sapphire (Al2O3), arsenic incorporated on the oxygen sublattice, net spin 0 μB at charge +1 and 1 μB at charge 0
functional: DD-r²SCAN
remark: a lower electronic state was found; one vibration describes it poorly; such values missed their lab check
electron–phonon coupling strength (Huang–Rhys factor) in charge state +1, from the geometry of charge state 0: 48
effective vibrational quantum ħΩ at charge +1 along the generalized coordinate Q between charge states +1 and 0: 32 meV
electron–phonon coupling strength (Huang–Rhys factor) in charge state 0, from the geometry of charge state +1: 90
effective vibrational quantum ħΩ at charge 0 along the generalized coordinate Q between charge states +1 and 0: 27 meV
photoluminescence linewidth at 0 K for recombination of a conduction-band electron with the defect in charge state +1: 0.68 eV
free-to-bound emission linewidth at 0 K (hole capture in charge state 0): 0.50 eV

HfO4Zr (space group Pc, #7), defect pair of an oxygen-site vacancy and magnesium incorporated on the hafnium sublattice, on the O site with 2 Hf + 1 Zr neighbours at a mean 2.11 Å, net spin 0 μB at charge +2 and 1 μB at charge +1
functional: DD-r²SCAN
remark: one charge is never the lowest (negative U); one vibration describes it poorly; from an extrapolated curve; such values missed their lab check
electron–phonon coupling strength (Huang–Rhys factor) in charge state +2, from the geometry of charge state +1: 43
electron–phonon coupling strength (Huang–Rhys factor) in charge state +1, from the geometry of charge state +2: 150

zinc-blende GaAs (space group F-43m), Zn on Ga's site next to a vacancy of As, net spin 1 μB at charge +1 and 0 μB at charge 0, in a metastable form at charge 0
functional: r²SCAN
remark: one charge is never the lowest (negative U); one vibration describes it poorly; one charge would lose its carrier to a band; from an extrapolated curve; such values missed their lab check
electron–phonon coupling strength (Huang–Rhys factor) in charge state +1, from the geometry of charge state 0: 65

A-La2O3, cobalt incorporated on the lanthanum sublattice, net spin 3 μB at charge -1 and 2 μB at charge -2, in a metastable form at charge -2
functional: HSE06
remark: it has rearranged away from the named sites; one vibration describes it poorly; from an extrapolated curve; such values missed their lab check
electron–phonon coupling strength (Huang–Rhys factor) in charge state -2, from the geometry of charge state -1: 69

monoclinic Ga2O3, oxygen interstitial, net spin 0 μB at charge 0 and 1 μB at charge -1, in a metastable form at charge 0
functional: r²SCAN
remark: one charge is never the lowest (negative U); one vibration describes it poorly; such values missed their lab check
electron–phonon coupling strength (Huang–Rhys factor) in charge state 0, from the geometry of charge state -1: 62
effective vibrational quantum ħΩ at charge 0 along the generalized coordinate Q between charge states 0 and -1: 31 meV
effective vibrational quantum ħΩ at charge -1 along the generalized coordinate Q between charge states 0 and -1: 34 meV

ferroelectric orthorhombic HfO2, indium incorporated on the hafnium sublattice, net spin 1 μB at charge -2 and 0 μB at charge -3
functional: r²SCAN
remark: one charge is never the lowest (negative U); the same atoms are lower as another defect; one vibration describes it poorly; from an extrapolated curve; such values missed their lab check
electron–phonon coupling strength (Huang–Rhys factor) in charge state -3, from the geometry of charge state -2: 49

B4 OZn, tellurium incorporated on the oxygen sublattice, net spin 0 μB at charge +6 and 1 μB at charge +5
functional: r²SCAN
remark: the same atoms are lower as another defect; it has rearranged away from the named sites; one charge is never the lowest (negative U); an unsure charge correction; one vibration describes it poorly; from an extrapolated curve; such values missed their lab check
electron–phonon coupling strength (Huang–Rhys factor) in charge state +6, from the geometry of charge state +5: 100
electron–phonon coupling strength (Huang–Rhys factor) in charge state +5, from the geometry of charge state +6: 100

hexagonal BN, boron-site vacancy, net spin 2 μB at charge -1 and 1 μB at charge -2
functional: HISS
remark: one vibration describes it poorly; such values missed their lab check
electron–phonon coupling strength (Huang–Rhys factor) in charge state -1, from the geometry of charge state -2: 47
effective vibrational quantum ħΩ at charge -1 along the generalized coordinate Q between charge states -1 and -2: 29 meV
electron–phonon coupling strength (Huang–Rhys factor) in charge state -2, from the geometry of charge state -1: 9.6
effective vibrational quantum ħΩ at charge -2 along the generalized coordinate Q between charge states -1 and -2: 82 meV
free-to-bound emission linewidth at 0 K (hole capture in charge state -2): 0.38 eV

wurtzite AlN (space group P63mc, #186), arsenic incorporated on the nitrogen sublattice, net spin 1 μB at charge +3 and 2 μB at charge +2
functional: HSE06
remark: the spin is unsure; a lower electronic state was found; one vibration describes it poorly; such values missed their lab check
electron–phonon coupling strength (Huang–Rhys factor) in charge state +3, from the geometry of charge state +2: 23
effective vibrational quantum ħΩ at charge +3 along the generalized coordinate Q between charge states +3 and +2: 41 meV
electron–phonon coupling strength (Huang–Rhys factor) in charge state +2, from the geometry of charge state +3: 55
effective vibrational quantum ħΩ at charge +2 along the generalized coordinate Q between charge states +3 and +2: 46 meV
photoluminescence linewidth at 0 K for recombination of a conduction-band electron with the defect in charge state +3: 0.53 eV

bixbyite In2O3, arsenic incorporated on the oxygen sublattice, net spin 0 μB at charge +5 and 1 μB at charge +4, in a metastable form at charge +5
functional: HISS
remark: it has rearranged away from the named sites; one charge is never the lowest (negative U); an unsure charge correction; one vibration describes it poorly; such values missed their lab check
electron–phonon coupling strength (Huang–Rhys factor) in charge state +5, from the geometry of charge state +4: 50
effective vibrational quantum ħΩ at charge +5 along the generalized coordinate Q between charge states +5 and +4: 37 meV
effective vibrational quantum ħΩ at charge +4 along the generalized coordinate Q between charge states +5 and +4: 28 meV

β-Si3N4 (space group P63/m), C on Si's site, net spin 0 μB at charge -2 and 1 μB at charge -3
functional: HSE06
remark: one charge is never the lowest (negative U); one vibration describes it poorly; from an extrapolated curve; such values missed their lab check
electron–phonon coupling strength (Huang–Rhys factor) in charge state -3, from the geometry of charge state -2: 51

alpha-quartz O2Si, defect pair of the sodium interstitial and germanium incorporated on the silicon sublattice, net spin 0 μB at charge +1 and 1 μB at charge 0, in a metastable form at charge +1
functional: HISS
remark: one charge is never the lowest (negative U); one vibration describes it poorly; from an extrapolated curve; such values missed their lab check
electron–phonon coupling strength (Huang–Rhys factor) in charge state 0, from the geometry of charge state +1: 120

monoclinic ZrO2 (space group P21/c), C on O's site, on the O site with 3 Zr neighbours at a mean 2.09 Å, net spin 1 μB at charge +3 and 2 μB at charge +2
functional: DD-r²SCAN
remark: it has rearranged away from the named sites; one charge is never the lowest (negative U); the spin is unsure; one vibration describes it poorly; from an extrapolated curve; such values missed their lab check
electron–phonon coupling strength (Huang–Rhys factor) in charge state +2, from the geometry of charge state +3: 110

α-BeO, oxygen-site vacancy, net spin 0 μB at charge -2 and 1 μB at charge -3
functional: HSE06
remark: a lower electronic state was found; one charge is never the lowest (negative U); one vibration describes it poorly; such values missed their lab check
electron–phonon coupling strength (Huang–Rhys factor) in charge state -2, from the geometry of charge state -3: 27
effective vibrational quantum ħΩ at charge -2 along the generalized coordinate Q between charge states -2 and -3: 77 meV
electron–phonon coupling strength (Huang–Rhys factor) in charge state -3, from the geometry of charge state -2: 22
effective vibrational quantum ħΩ at charge -3 along the generalized coordinate Q between charge states -2 and -3: 52 meV
free-to-bound emission linewidth at 0 K (hole capture in charge state -3): 0.71 eV

GaInO4Zn (space group P2/m, #10), defect pair of an oxygen interstitial and an oxygen interstitial, with its cations ordered, net spin 0 μB at charge 0 and 1 μB at charge -1, in a metastable form at charge 0
functional: HISS
remark: a lower electronic state was found; it has rearranged away from the named sites; one charge is never the lowest (negative U); the pair isn't bound at some charges; one vibration describes it poorly; such values missed their lab check
electron–phonon coupling strength (Huang–Rhys factor) in charge state 0, from the geometry of charge state -1: 94
effective vibrational quantum ħΩ at charge 0 along the generalized coordinate Q between charge states 0 and -1: 35 meV
effective vibrational quantum ħΩ at charge -1 along the generalized coordinate Q between charge states 0 and -1: 38 meV

wurtzite GaN, defect pair of the fluorine interstitial and scandium incorporated on the gallium sublattice, net spin 0 μB at charge +1 and 1 μB at charge 0
functional: HSE06
remark: the same atoms are lower as another defect; one charge is never the lowest (negative U); one vibration describes it poorly; from an extrapolated curve; such values missed their lab check
electron–phonon coupling strength (Huang–Rhys factor) in charge state +1, from the geometry of charge state 0: 56
electron–phonon coupling strength (Huang–Rhys factor) in charge state 0, from the geometry of charge state +1: 110

bixbyite O3Y2, antimony incorporated on the yttrium sublattice, on the Y site with 6 O neighbours at a mean 2.28 Å, net spin 0 μB at charge -2 and 1 μB at charge -3
functional: DD-r²SCAN
remark: a lower electronic state was found; it has rearranged away from the named sites; one charge is never the lowest (negative U); one vibration describes it poorly; from an extrapolated curve; such values missed their lab check
electron–phonon coupling strength (Huang–Rhys factor) in charge state -3, from the geometry of charge state -2: 98

Cu2O (space group Pn-3m, #224), chlorine incorporated on the oxygen sublattice, net spin 0 μB at charge +1 and 1 μB at charge 0
functional: HISS
remark: it has rearranged away from the named sites; one charge is never the lowest (negative U); one vibration describes it poorly; from an extrapolated curve; such values missed their lab check
electron–phonon coupling strength (Huang–Rhys factor) in charge state 0, from the geometry of charge state +1: 45